Ta3Ni4 (I4/mmm, No. 139), under biaxial strain of +1.6% in the (110) plane; r2SCAN meta-GGA; lattice parameter along the a axis: 3.149 angstrom; cell length c: 19.69 angstrom; crystal density: 13.23 g/cc; average distance from each atom to its closest neighbor: 2.561 angstrom; smallest first-neighbour distance of tantalum: 2.560 angstrom; longest center-to-vertex distance in the Ta coordination polyhedron: 3.198 angstrom
C18H14O2S2 (P-1, No. 2); HISS; calculated VBM–CBM gap: 1.5 eV
Cu2Co2TeO6 (C2/m, No. 12); DFT (PBEsol); average DOS within approximately ±0.4 eV of the Fermi level: 0.586 states/eV per atom; spin polarization near EF: -56.80 %; largest single-site spin moment (m_max): 2.528 Bohr magnetons
mu-Ta7Co6, uniaxially strained by +3% along [0001], zero transverse strain; r2SCAN meta-GGA; calculated VBM–CBM gap: 0.0 eV
Ti3TaAl2C2 (P3m1, No. 156), under biaxial strain of -0.75% in the (10-10) plane; DFT (PBEsol); average DOS within approximately ±0.2 eV of the Fermi level: 0.368 states/eV per atom; E_strained − E_unstrained: 1.845 meV/atom; mean biaxial stress (tension positive): -2.793 GPa
Ce2Ir3PdSi4 (P-4m2, No. 115), at 10 gigapascals; r2SCAN meta-GGA; total magnetic moment per atom: 0.1 μB/atom
TiTa2Ge6 (C222, No. 21), under uniaxial strain of +2.4% in the [001] direction; r2SCAN meta-GGA; average DOS within approximately ±0.2 eV of the Fermi level: 0.262 states/eV per atom; σ_uniaxial (tensile > 0): 8.067 GPa
TiO (Fm-3m); mBEEF; average DOS within approximately ±0.2 eV of the Fermi level: 0.630 states/eV per atom; mean magnitude of the group velocity on the Fermi surface: 5.746 10⁵ m/s; relative total energy (P-62m phase taken as zero): 342.8 meV/atom
MgHg5Se2Te4 (P3m1, No. 156); DFT (PBEsol); single-crystal elastic constant C44: 10.58 GPa; Voigt-Reuss-Hill Poisson ratio ν_VRH: 0.365; polycrystalline longitudinal sound velocity: 2.881 km/s; aggregate shear-wave velocity VS: 1.327 km/s; Debye temperature derived from elastic moduli: 139.4 K
C5RuSe5 (C2/c, No. 15), at 2 gigapascals; r2SCAN+rVV10; V/N: 22 Å3/atom
ordered ZnS0.25Se0.75 (Amm2, No. 38), under uniaxial strain of -1% in the [010] direction; r2SCAN meta-GGA; longest center-to-vertex distance in the S coordination polyhedron: 2.377 angstrom; ⟨ε⊥⟩: 0.281 %
LaAlOSe2 (P4/nmm, No. 129); DFT (PBEsol); harmonic average of the effective mass of holes over crystal directions: 0.401 m₀